the gas-phase reaction Zr(vinyl)(OMe)3 → ZrH(OMe)3 + C2H2 was studied in transition-state theory on PBE0-D3(BJ) (remark: not checked against measurements), where its decadic logarithm of k∞ in s⁻¹ at a temperature of 200 °C equals -9.1, its decadic logarithm of k∞ in s⁻¹ at a temperature of 300 °C equals -5.1 and its decadic logarithm of k∞ in s⁻¹ at a temperature of 400 °C equals -2.3.
Within transition-state theory on ωB97M-V//PBE0-D3(BJ), the gas-phase reaction TiCl3(OEt) → TiCl3(OH) + C2H4 (remark: not checked against measurements) is found to have a decadic logarithm of k∞ in s⁻¹ at a temperature of 200 °C of -11.9, a decadic logarithm of k∞ in s⁻¹ at a temperature of 300 °C of -7.4 and a decadic logarithm of k∞ in s⁻¹ at a temperature of 400 °C of -4.2.